| compound | case | theory | remark | result |
|---|---|---|---|---|
| amorphous In-Zn-O with In:Zn = 2:1 | In atom (bonded to 5 O; 3.51 Å from the defect) at interstitial H (charge +1; as a hydroxyl; nearest metals In at 2.7 Å, In at 2.8 Å, Zn at 2.8 Å, In at 2.9 Å and In at 3.1 Å) | r²SCAN | not checked against measurements; a learned potential made the glass; without the cell's charged background, about 0.2 eV higher per unit of positive charge; with the core hole its sign may differ | In 1s binding energy shift in the initial-state approximation, relative to the In mean in the pristine film -0.31 eV; In 1s binding energy shift without final-state effects, relative to the same atom in the absence of the defect 0.03 eV |
| amorphous In-Zn-O with In:Zn = 1:2 | In atom (neighbours O at 2.03, 2.09, 2.11, 2.21 and 2.28 Å; nearest metal Zn at 2.92 Å), defect-free, quenched sample 4 | r²SCAN | not checked against measurements; a learned potential made the glass | In 1s binding energy shift in the initial-state approximation, relative to the In mean in the pristine film -0.07 eV |
| amorphous In-Zn-O with In:Zn = 5:1 | In atom (bonded to 5 O; to 6 O without the defect; 2.34 Å from the defect) at an O vacancy holding two H (charge 0; as two H on metals; the missing O was bonded to 3 In; nearest metals In at 1.8 Å, In at 2.2 Å, In at 2.3 Å, In at 3.1 Å and In at 3.3 Å) | r²SCAN | not checked against measurements; a learned potential made the glass; includes a lasting rearrangement of the glass; with the core hole its sign may differ | In 1s binding energy shift in the initial-state approximation, relative to the In mean in the pristine film 0.48 eV; In 1s binding energy shift without final-state effects, relative to the same atom in the absence of the defect 0.04 eV |
| a-InGaZnO (In:Ga:Zn = 3:1:1) | In atom (bonded to 6 O; 3.66 Å from the defect) at an O vacancy with one H 2.9 Å away (charge -1; as H on metal; the missing O was bonded to 2 In, 1 Ga and 1 Zn; the metals nearest to the vacant site are Ga at 1.4 Å, In at 2.0 Å, In at 2.2 Å, Zn at 2.4 Å and Ga at 3.2 Å) | r²SCAN | not checked against measurements; a learned potential made the glass; the structure isn't a minimum in HSE06; it may ionize in a larger cell; metals trap two of the electrons, and in HSE06 such forms are almost never as stable as charge +1; without the cell's charged background, about 0.2 eV higher per unit of positive charge; with the core hole its sign may differ | In 1s binding energy shift in the initial-state approximation, relative to the In mean in the pristine film -0.22 eV; In 1s binding energy shift without final-state effects, relative to the same atom in the absence of the defect 0.01 eV |
| a-InGaZnO (In:Ga:Zn = 10:1:1) | In atom (bonded to 6 O; 3.37 Å from the defect) at two interstitial H from a split H2 (charge 0; as one H on metal and a hydroxyl; the metals nearest to either H are In at 1.9 Å, In at 2.0 Å, In at 2.5 Å, In at 2.6 Å and In at 2.7 Å) | r²SCAN | not checked against measurements; a learned potential made the glass; with the core hole its sign may differ | In 1s binding energy shift in the initial-state approximation, relative to the In mean in the pristine film 0.10 eV; In 1s binding energy shift without final-state effects, relative to the same atom in the absence of the defect 0.05 eV |
| amorphous In-Ga-O with In:Ga = 1:2 | In atom (bonded to 6 O; 3.72 Å from the defect) at interstitial H (charge -1; as a hydroxyl; nearest metals Ga at 2.5 Å, Ga at 2.6 Å, In at 2.9 Å, In at 3.1 Å and Ga at 3.3 Å) | r²SCAN | not checked against measurements; a learned potential made the glass; it may ionize in a larger cell; metals trap two of the electrons, and in HSE06 such forms are almost never as stable as charge +1; without the cell's charged background, about 0.2 eV higher per unit of positive charge; with the core hole its sign may differ | In 1s binding energy shift in the initial-state approximation, relative to the In mean in the pristine film -0.52 eV; In 1s binding energy shift without final-state effects, relative to the same atom in the absence of the defect 0.02 eV |
| amorphous In-Ga-Zn oxide (In:Ga:Zn = 2:1:3) | In atom (bonded to 5 O; 2.58 Å from the defect) at an O vacancy (charge +2; the missing O was bonded to 2 In and 2 Zn; nearest metals Zn at 1.8 Å, In at 2.6 Å, Zn at 2.6 Å, In at 2.7 Å and In at 3.4 Å) | r²SCAN | not checked against measurements; a learned potential made the glass; includes a lasting rearrangement of the glass; without the cell's charged background, about 0.2 eV higher per unit of positive charge; with the core hole its sign may differ | In 1s binding energy shift in the initial-state approximation, relative to the In mean in the pristine film 0.30 eV; In 1s binding energy shift without final-state effects, relative to the same atom in the absence of the defect -0.23 eV |
| a-InGaZnO (In:Ga:Zn = 5:1:3) | In atom (bonded to 5 O; to 6 O without the defect; 2.64 Å from the defect) at an O vacancy (charge +2; the missing O was bonded to 3 In and 1 Zn; nearest metals Zn at 2.1 Å, In at 2.5 Å, In at 2.6 Å, In at 2.8 Å and Zn at 3.1 Å) | r²SCAN | not checked against measurements; a learned potential made the glass; includes a lasting rearrangement of the glass; without the cell's charged background, about 0.2 eV higher per unit of positive charge; with the core hole its sign may differ | In 1s binding energy shift in the initial-state approximation, relative to the In mean in the pristine film 0.15 eV; In 1s binding energy shift without final-state effects, relative to the same atom in the absence of the defect 0.11 eV |
| amorphous In-Ga-O with In:Ga = 1:5 | In atom (bonded to 5 O; 3.52 Å from the defect) at an O vacancy with one H 4.1 Å away (charge +1; as H on metal; the missing O was bonded to 3 Ga; the metals nearest to the vacant site are Ga at 2.2 Å, Ga at 2.6 Å, Ga at 2.9 Å, Ga at 3.1 Å and Ga at 3.1 Å) | r²SCAN | not checked against measurements; a learned potential made the glass; without the cell's charged background, about 0.2 eV higher per unit of positive charge; with the core hole its sign may differ | In 1s binding energy shift in the initial-state approximation, relative to the In mean in the pristine film 0.34 eV; In 1s binding energy shift without final-state effects, relative to the same atom in the absence of the defect -0.18 eV |
| amorphous In-Ga-O with In:Ga = 3:1 | In atom (bonded to 6 O; 3.80 Å from the defect) at an O vacancy with one H 2.3 Å away (charge -1; as H on metal; the missing O was bonded to 3 In; the metals nearest to the vacant site are In at 1.3 Å, In at 2.0 Å, In at 2.5 Å, In at 3.7 Å and In at 3.8 Å) | r²SCAN | not checked against measurements; a learned potential made the glass; the structure isn't a minimum in HSE06; it may ionize in a larger cell; metals trap two of the electrons, and in HSE06 such forms are almost never as stable as charge +1; without the cell's charged background, about 0.2 eV higher per unit of positive charge; with the core hole its sign may differ | In 1s binding energy shift in the initial-state approximation, relative to the In mean in the pristine film -0.08 eV; In 1s binding energy shift without final-state effects, relative to the same atom in the absence of the defect -0.09 eV |